First-principles data

Sr2Ca2Sb2O (Imm2) / B3LYP+D4 / calculated maximum gap around the Fermi energy 2.033 eV / calculated gap between the highest occupied and lowest unoccupied levels 2.033 eV